We ran EAM (force field) on orthorhombic Cu$_{2}$Ag$_{3}$Al$_{4}$ (Fmm2, #42) and found that its transverse speed of sound in a polycrystal is 2.425 km/s and its elastic Debye temperature is 323.8 K.